First-principles data

TiWB2 [Pmc21], (010) surface, 13.4 Å film by BLYP (remark: doubtful: it includes the strain energy of another functional's geometry) => surface energy 3.03 J/m2